Calculated properties

compound	system	functional	remark	quadrupole coupling C_Q of ⁷¹Ga [MHz]
a-InGaZnO4 obtained at a quenching rate of 3 K ps⁻¹	Ga atom (bonded to 4 O at 1.83 to 1.87 Å), no defects, quench #2	LAK on r2SCAN geometries	such values missed their lab check; a learned potential made the glass	9.7